Computed values

substrate-free Hf0.5Zr0.5O2 film 8 cation layers thick, cut parallel to the (100) plane of the tetragonal P42/nmc crystal, 3 HF adsorbed on each side of the slab per 37 Å² cell, Hf and Zr on alternating planes, indexed to a 3.6 × 3.6 × 5.2 Å bulk cell by r2SCAN+rVV10 (remark: the same calculation in HSE06 missed its lab check; it may have no barrier to the lower form; sensitive to the arrangement of H; only metastable; the k-mesh can miss a band edge) → ionization energy (IE) from the bulk VBM to the higher of the two faces' vacuum levels 7.89 eV, IP (bulk VBM, lower-vacuum-level side) 7.38 eV